{"compound": "Nb2Co2SnPb", "space_group": "P-4m2", "method": "rSCAN", "remark": "doubtful: it includes the strain energy of another functional's geometry", "ΔH_mix relative to NbCoSn (F-43m) and NbCoPb (F-43m) [meV/atom]": 0.998}